Computed values

1. PtP2SnSe6 (C2): DFT (r2SCAN) conduction-band effective mass 0.56 mₑ
2. HZO (HfZrO4) (C2/m): PBE+D3(BJ) conduction-band effective mass 1.17 mₑ
3. Sr2ZrPbO6 (Fm-3m): DFT-PBEsol conduction-band effective mass 0.38 mₑ
4. Pt3Se2S4, sheet: MS2 conduction-band effective mass 0.38 mₑ
5. Sn3S2Se4 (C2/m): DFT-PBE conduction-band effective mass 0.30 mₑ
6. WMoSe4 (Pmmn), sheet, 2-layer slab: optB88-vdW (remark: doubtful) conduction-band effective mass 0.93 mₑ
7. MgPb3I8 (P2/m): PBEsol+D3 conduction-band effective mass 0.37 mₑ
8. HfSiZrTiO8 (Pmm2): DFT-PBE (remark: doubtful) conduction-band effective mass 3.40 mₑ
9. Al4SbAs3 (P-43m): LAK conduction-band effective mass 0.21 mₑ
10. 2H-tungsten ditelluride, sheet, 3-layer slab: revTPSS conduction-band effective mass 0.44 mₑ
11. BiSbTe3 (R-3m), sheet, 2-layer slab: DFT (LDA) conduction-band effective mass 0.08 mₑ
12. Mg2Zn2SiGeO8 (Imm2): DFT-PBEsol conduction-band effective mass 0.29 mₑ